Sn₂Si₄C₅Ge in P3m1, neutral Si monovacancy (VSi) (site 1 of 4), supercell size: 36 atoms by DFT-PBE => largest shift of a host atom 0.390 Å
hafnium tin sulfide HfSn₃S₈ in Cm, neutral Sn self-interstitial (Snᵢ), supercell size: 24 atoms by r2SCAN+D3(BJ) => largest shift of a host atom 0.446 Å
Se (selenium) in P3₁21, neutral O at an interstitial site (Oᵢ), supercell size: 27 atoms by DFT-PBEsol => largest shift of a host atom 0.479 Å
Hf₂Pt₂S₇Se in P1, neutral Hf self-interstitial (Hfᵢ), supercell size: 24 atoms by r2SCAN+D3(BJ) => largest shift of a host atom 1.804 Å
cobalt nickel silicide CoNiSi₄ in Pmmn, neutral N at an interstitial site (Nᵢ), supercell size: 24 atoms by DFT-PBEsol => largest shift of a host atom 0.288 Å
TiSiN₂O in Cc, neutral Li at an interstitial site (Liᵢ), supercell size: 30 atoms by DFT-PBE => largest shift of a host atom 0.301 Å
Mg₂SnSiN₄ in Pc, neutral N monovacancy (VN) (site 1 of 4), supercell size: 32 atoms by DFT-r2SCAN => largest shift of a host atom 0.188 Å
Ga₄Al₂N₃P₃ in P3m1, neutral P self-interstitial (Pᵢ), supercell size: 36 atoms by DFT-PBEsol => largest shift of a host atom 1.072 Å
SnGe3O8 in Cmmm, neutral H interstitial, 24-atom cell by DFT-PBE => largest shift of a host atom 0.292 Å
marcasite-type ruthenium diantimonide in Pnnm, neutral Ru self-interstitial (Ruᵢ), supercell size: 24 atoms by DFT-PBE => largest shift of a host atom 0.459 Å
nickel indium sulfide Ni₃In₂S₂ in R-3m, neutral Ni monovacancy (VNi), supercell size: 28 atoms by DFT-PBE => largest shift of a host atom 0.309 Å
SnGe₂O₆ in C2, neutral Ge self-interstitial (Geᵢ), supercell size: 36 atoms by DFT-r2SCAN => largest shift of a host atom 1.542 Å